First-principles data

Task: estimate the r2SCAN with half a core hole result for an O atom (neighbours Ga at 1.84 Å (which has 4 O), Zn at 2.02 Å (4 O), In at 2.18 Å (5 O), Zn at 2.20 Å (5 O)) in a-InGaZnO4 obtained at a quenching rate of 3 K ps⁻¹ (defect-free quenched configuration #5, spectral broadening 1 eV, measured ZnO peak used as the energy calibration standard) (remark: not checked against measurements; a learned potential made the glass).
Answer: O K-edge absorption intensity at the top of peak 1 of 2 (as a cross section) 1.21 Mb and O K-edge XAS peak cross-section (peak 2 of 2) 0.94 Mb